First-principles data

Calculations on Mo₂Ti₂CN₃ [Pmm2, No. 25] with PET-MAD-S 1.6 (machine-learned potential) yield a volume of 9.9 Å³ per atom.
Calculations on GaAlP2 [P-4m2] (-1% biaxial strain in the (001) plane) with LDA yield a volume of 19.8 Å³ per atom.